Simulation summary

ScAlCO (P63mc) was studied in r2SCAN, where its band edge's slope at 300 K (conduction edge at a fixed lattice) equals -0.08 meV/K, its band edge's zero point shift (conduction edge at a fixed lattice) equals -100 meV and its band edge's shift at 300 K (conduction edge at a fixed lattice) equals -109 meV.